{"formula": "monoclinic Cd2CaC3N6 (010) surface", "sg": "C2/m, No. 12", "case": "film thickness 10.7 Å", "xc": "PBE0@PBE", "ionisation energy [eV]": 6.50}
{"formula": "trigonal indium gallium aluminum nitride (In2GaAlN4)", "sg": "P3m1, No. 156", "case": "(11-20) surface plane, film thickness 6.7 Å", "xc": "LDA", "ionisation energy [eV]": 5.73}
{"formula": "rhombohedral gallium aluminum nitride (GaAlN2)", "sg": "R3m, No. 160", "case": "(11-20) surface plane, film thickness 9.4 Å", "xc": "PBE0@PBE", "ionisation energy [eV]": 6.99}
{"formula": "wurtzite CdTe (11-20) surface", "case": "film thickness 9.2 Å", "xc": "PBEsol+D3", "ionisation energy [eV]": 5.35, "expt.": "CdTe (F-43m): ionisation energy 5.78 eV"}